Simulation summary

K6B2As3P in P1 was studied in BEEF-vdW, where its electron effective mass equals 0.52 electron masses.
Within WC, Rb2Na3LiH6 in C2 is found to have an electron effective mass of 0.67 electron masses.